Q: What does hybrid DFT (HSE06) give for the (100) surface of FePt2Ga (I4/mmm) (3.9 Å film) (remark: doubtful: the cells may be in different spin or electronic states, so their differences needn't come from the stated change)?
A: The near-E_F spin polarization is -6.84 % and the max. atomic spin moment m_s is 3.544 μ_B.

Task: estimate the SevenNet-l3i5 (machine-learned potential) result for a neutral Sb antisite on the P site (site 6 of 6) in rhombohedral AlIn6P6Sb (R3m) (42-atom cell, from the pure elements).
Answer: energy of formation 0.42 eV

Q: What does SevenNet-l3i5 (machine-learned potential) give for monoclinic GeMg2O8Si2 (C2/m)?
A: The V/N is 10.8 A^3/atom.

Q: What does hybrid DFT (HSE06) give for a neutral Mn-site vacancy in triclinic Cl3HMn (P-1) (30-atom cell) (remark: not the ground state)?
A: The computed largest eigenvalue gap in the neighborhood of the Fermi level is 1.690 eV, the computed HOMO-LUMO gap is 0.321 eV, the net magnetic moment of the simulation cell (spin only) is 23 μ_B and the max. atomic spin moment m_s is 4.561 μ_B.

Q: What does DFT (PBEsol) give for a trigonal CoNi2Si3V3(11-20) slab (P3m1) (3.7 Å film)?
A: The γ_surf is 2.05 J/m2.

Q: What does hybrid DFT (HSE06) give for P on the O site (next to 1 Cd and 3 Zn) in trigonal CdMg2O4Zn (P3m1) (1 in 16)?
A: The computed largest eigenvalue gap in the neighborhood of the Fermi level is 1.582 eV and the computed HOMO-LUMO gap is 0.000 eV.

Q: What does hybrid DFT (HSE06) give for the (100) surface of tetragonal calcium copper oxychloride (Ca2CuO2Cl2) (I4/mmm) (9.6 Å film) (remark: doubtful)?
A: The electron work function is 4.60 eV.

Q: What does hybrid DFT (HSE06) give for rhombohedral Rh2Sn4Zn (R-3m)?
A: The average DOS within approximately ±0.4 eV of the Fermi level is 0.340 states/eV per atom.

Task: estimate the PBEsol+DMFT result for CoTaNbSe6 (Cm).
Answer: max. long-lived d moment (PM state) 0.897 μ_B, maximum short-time (τ = 0) d-shell moment 1.684 μ_B and quasiparticle mass enhancement 1/Z 2.681

Q: What does HSE12s give for an orthorhombic HfS3SeSn(110) slab (Imm2) (15.6 Å film)?
A: The electron affinity is 5.26 eV.

Task: estimate the DFT (r2SCAN) result for monoclinic Ba4Cu8Se3Te5 (Pm).
Answer: directionally averaged hole effective mass (harmonic mean) 0.391 m₀

Q: What does r2SCAN+rVV10 give for Li on the Sn site in orthorhombic Ag2S4SnTi (Pmn2_1) (1 in 4)?
A: The energy of substitution is -1.33 eV.